Computed values

formula	symmetry	theory	remark	formation enthalpy [eV atom⁻¹]	expt.
Sc4In3N7	R-3m	MACE-MPA-0 (machine-learned potential)	-	-0.98	-
wurtzite InN	-	DFT-PBEsol	-	-0.04	formation enthalpy = -4.8 kcal/mol (298 K)
Pb3C2Ge	C2221	DFT-PBE	-	1.12	-
SnMoSe2S2	Pm	revPBE	doubtful: it includes the strain energy of another functional's geometry	-0.29	-